Calculated properties

α-cristobalite SiO₂(101) with 4.9 Q³ silanols/nm², C atom (in C6H16MoN3; bonded to 3 H and N; one of 2 alike) of the adsorbed product of the step O-Mo(NtBu)2(NMe2)* → O-Mo(NtBu)(NMe2)(NH)* + Me2C=CH2 (earlier: Mo(NtBu)2(NMe2)2 binds at O-H and loses NMe2 as HNMe2), at a coverage of 0.61/nm² by HSE06 ΔSCF on r2SCAN+rVV10 geometries (remark: not checked against measurements; the product may have lower forms) → core-level C 1s binding-energy shift (relative to C bonded to 3 H and N in gaseous Mo(NtBu)2(NMe2)2) 0.60 eV
CH₃C(CH₃)O/Co(0001) by detailed balance with unit sticking on optB88-vdW//rev-vdW-DF2 (remark: the same calculation in rev-vdW-DF2 missed its lab check on binding energies) → desorption rate constant at 200 °C, log10(k/s⁻¹) 8.8, desorption rate constant at 300 °C, log10(k/s⁻¹) 10.5, desorption rate constant at 400 °C, log10(k/s⁻¹) 11.6
(0001) face of ruthenium with 25% of its hcp hollows filled by oxygen in a 2×2 superstructure, C atom (bonded to 3 H and N; one of 2 alike) of intact adsorbed SiH3(NMe2), at a coverage of 0.99/nm² by r2SCAN ΔSCF on r2SCAN+rVV10 geometries (remark: not checked against measurements; at best metastable, as a reacted form is lower) → core-level C 1s binding-energy shift (relative to C bonded to 3 H and N in gaseous SiH3(NMe2), after adding the adsorbate-free surface's work function) -0.99 eV, initial-state part of the C 1s shift (relative to C bonded to 3 H and N in gaseous SiH3(NMe2), after adding the adsorbate-free surface's work function) 1.23 eV, final-state (screening) part of the C 1s shift (relative to C bonded to 3 H and N in gaseous SiH3(NMe2), after adding the adsorbate-free surface's work function) -2.22 eV
Zn-on-Hf substitutional defect near the amorphous HfO₂/amorphous In₃GaZn₂O₈ heterointerface, 5.8 Å into the amorphous HfO2 from interface 2, at a site bonded to 6 O, Fermi level at the VBM of amorphous In3GaZn2O8, against hcp Zn and hcp Hf by HISS (remark: one site in one model; a hybrid's energy for a metal is a doubtful reference; not checked against measurements) → defect formation energy E_f for q = 0 9.83 eV, defect formation energy E_f for q = -1 11.67 eV, defect formation energy E_f for q = -2 13.35 eV